Calculated properties

| Crystal | System | Functional | Remark | Result |
|---|---|---|---|---|
| gaseous GeBr2 | name: dibromogermylene | ωB97M-V//ωB97X-D3(BJ) | - | Ge 4p contribution to the orbital occupied by the extra electron at the optimized anion geometry 84 %; Br 4p contribution to the orbital occupied by the extra electron at the optimized anion geometry 13 %; RMS orbital radius of the additional electron in the relaxed negative ion 2.0 angstrom |
| gaseous GeH3 | name: germyl radical | ωB97M-V//ωB97X-D3(BJ) | - | Ge 4p contribution to the orbital occupied by the extra electron at the optimized anion geometry 70 %; Ge 4s contribution to the orbital occupied by the extra electron at the optimized anion geometry 18 %; H 1s contribution to the orbital occupied by the extra electron at the optimized anion geometry 12 %; RMS orbital radius of the additional electron in the relaxed negative ion 1.8 angstrom |
| gaseous GeMeEt | name: ethyl(methyl)germanium | ωB97M-V//ωB97X-D3(BJ) | - | Ge 4p contribution to the orbital occupied by the extra electron at the optimized anion geometry 94 %; H 1s contribution to the orbital occupied by the extra electron at the optimized anion geometry 5 %; RMS orbital radius of the additional electron in the relaxed negative ion 2.1 angstrom |
| gaseous GeH(OH)3 | name: trihydroxygermane | ωB97M-V//ωB97X-D3(BJ) | the ion is at best metastable | Ge 4p contribution to the orbital occupied by the extra electron at the optimized anion geometry 34 %; O 2p contribution to the orbital occupied by the extra electron at the optimized anion geometry 20 %; Ge 4s contribution to the orbital occupied by the extra electron at the optimized anion geometry 19 %; H 1s contribution to the orbital occupied by the extra electron at the optimized anion geometry 17 %; proportion of the additional electron's orbital in the relaxed negative ion not described by the free atoms' occupied shells 8 %; RMS orbital radius of the additional electron in the relaxed negative ion 2.0 angstrom |
| gaseous Ge2H4 | name: digermene | ωB97M-V//ωB97X-D3(BJ) | - | Ge 4p contribution to the orbital occupied by the extra electron at the optimized anion geometry 85 %; Ge 4s contribution to the orbital occupied by the extra electron at the optimized anion geometry 10 %; RMS orbital radius of the additional electron in the relaxed negative ion 2.4 angstrom |
| gaseous GeH(NH2)2 | name: diamidohydridogermanium | ωB97M-V//ωB97X-D3(BJ) | - | Ge 4p contribution to the orbital occupied by the extra electron at the optimized anion geometry 57 %; Ge 4s contribution to the orbital occupied by the extra electron at the optimized anion geometry 22 %; H 1s contribution to the orbital occupied by the extra electron at the optimized anion geometry 11 %; N 2p contribution to the orbital occupied by the extra electron at the optimized anion geometry 8 %; RMS orbital radius of the additional electron in the relaxed negative ion 1.8 angstrom |
| gaseous GeH | name: germylidyne radical | ωB97M-V//ωB97X-D3(BJ) | - | Ge 4p contribution to the orbital occupied by the extra electron at the optimized anion geometry 100 %; RMS orbital radius of the additional electron in the relaxed negative ion 2.0 angstrom |
| gaseous GeMeF2 | name: difluoro(methyl)germanium | ωB97M-V//ωB97X-D3(BJ) | - | Ge 4p contribution to the orbital occupied by the extra electron at the optimized anion geometry 36 %; Ge 4s contribution to the orbital occupied by the extra electron at the optimized anion geometry 24 %; C 2p contribution to the orbital occupied by the extra electron at the optimized anion geometry 18 %; F 2p contribution to the orbital occupied by the extra electron at the optimized anion geometry 12 %; proportion of the additional electron's orbital in the relaxed negative ion not described by the free atoms' occupied shells 4 %; RMS orbital radius of the additional electron in the relaxed negative ion 1.9 angstrom |